1. Ta$_2$Mn$_3$Si (space group P6$_3$/mmc, no. 194), (10-10) surface plane, film thickness 4.2 Å: HISS D(E) averaged from about 0.2 eV below to about 0.2 eV above E$_F$ 0.424 states/eV per atom, spin polarisation near the Fermi level -35.13 %, largest on-site spin moment 4.195 Bohr magnetons
2. Fe$_3$Ni$_5$ (space group R3m, no. 160), (11-20) surface plane, film thickness 6.2 Å: N12 D(E) averaged from about 0.2 eV below to about 0.2 eV above E$_F$ 1.277 states/eV per atom, spin polarisation near the Fermi level -71.52 %, largest on-site spin moment 2.804 Bohr magnetons
3. ScMoO$_2$ (space group R-3m, no. 166): LDA D(E) averaged from about 0.2 eV below to about 0.2 eV above E$_F$ 0.460 states/eV per atom, mean Fermi velocity ⟨v$_F$⟩ 4.902 10⁵ m/s
4. LaIr$_2$GeP (space group P4/nmm, no. 129), (100) surface plane, film thickness 8.3 Å: HISS+SOC D(E) averaged from about 0.2 eV below to about 0.2 eV above E$_F$ 0.319 states/eV per atom
5. WTiSi$_2$C$_4$ (space group P3m1, no. 156): rev-vdW-DF2 D(E) averaged from about 0.2 eV below to about 0.2 eV above E$_F$ 0.297 states/eV per atom
6. IrSnTe$_4$ (space group C2/m, no. 12), (010) surface plane, film thickness 4.1 Å: r²SCAN D(E) averaged from about 0.2 eV below to about 0.2 eV above E$_F$ 0.497 states/eV per atom
7. HfRuNiSi2 (space group I-4m2), (100) surface, 7.6 Å film: LDA D(E) averaged from about 0.2 eV below to about 0.2 eV above E$_F$ 0.714 states/eV per atom
8. PdNiAu$_2$Sn$_6$ (space group P2$_1$/c, no. 14), (010) surface plane, film thickness 12.8 Å: N12 D(E) averaged from about 0.2 eV below to about 0.2 eV above E$_F$ 0.428 states/eV per atom
9. PtAl$_4$Ge, (101) film, around 14 Å in thickness, indices relative to the ordered structure's axes, outermost Al exchanged for Tl: v2-sregTM D(E) averaged from about 0.2 eV below to about 0.2 eV above E$_F$ 0.217 states/eV per atom
10. YPdAs2 (space group P4/nmm), (100) surface, 12.0 Å film: PBEsol D(E) averaged from about 0.2 eV below to about 0.2 eV above E$_F$ 0.596 states/eV per atom
11. 1T'-WTe2 (space group P21/m), sheet, 3 layers: optPBE-vdW D(E) averaged from about 0.2 eV below to about 0.2 eV above E$_F$ 0.186 states/eV per atom
12. SrIn$_2$Bi, (100) film, approximately 10 Å thick, indexed in the unit cell of the ordered structure: LDA (remark: doubtful) D(E) averaged from about 0.2 eV below to about 0.2 eV above E$_F$ 0.495 states/eV per atom
13. Au$_3$Ge$_2$ (space group P-1, no. 2), (110) surface plane, film thickness 8.9 Å: LDA (remark: doubtful) D(E) averaged from about 0.2 eV below to about 0.2 eV above E$_F$ 0.352 states/eV per atom
14. NbW$_2$Mo$_2$S$_{10}$ (space group Cm, no. 8), sheet, 1-layer: HSE06+D3(BJ) D(E) averaged from about 0.2 eV below to about 0.2 eV above E$_F$ 0.158 states/eV per atom
15. SrMgZnGa2 (space group I-4m2), (100) surface, 4.4 Å film: r²SCAN (remark: doubtful) D(E) averaged from about 0.2 eV below to about 0.2 eV above E$_F$ 0.398 states/eV per atom
16. AgCuAl (space group I4mm, no. 107): r²SCAN D(E) averaged from about 0.2 eV below to about 0.2 eV above E$_F$ 0.213 states/eV per atom, mean Fermi velocity ⟨v$_F$⟩ 11.49 10⁵ m/s